Calculated properties

cuprite Cu2O, (111) slab, film thickness 7.3 Å by LDA -> electron affinity 4.7 eV [lab value: Cu2O (cuprite, Pn-3m): electron affinity = 3.3 eV (approximate)]
ScInN2, film with its surfaces parallel to the (110) planes, around 9 Å thick, {100} surface in the parent cubic setting by PBE -> electron affinity 3.6 eV
SnS [Pnma], (010) slab, film thickness 4.0 Å by PBEsol -> electron affinity 4.0 eV [lab value: SnS (Pnma): electron affinity = 3.65 eV (single crystal, 300 K, XPS and IPES)]
Li3Sb [P63/mmc], (11-20) slab, film thickness 9.1 Å by PBE -> electron affinity 3.1 eV [lab value: Li3Sb (hexagonal, P63/mmc): electron affinity = 2.9 eV (n-type photocathode)]
chalcopyrite CuInSe2 [I-42d], (110) surface, 8.2 Å film by PBEsol -> electron affinity 4.4 eV [lab value: CuInSe2 (chalcopyrite, I-42d): electron affinity = 4.58 eV (300 K)]
As2S3, isolated sheet by r2SCAN -> electron affinity 3.3 eV
InAl2AsBi2 [Cm], (010) slab, film thickness 8.9 Å by r2SCAN -> electron affinity 3.7 eV
GaAlAsSb [P3m1], (11-20) surface, 6.3 Å film by r2SCAN -> electron affinity 4.6 eV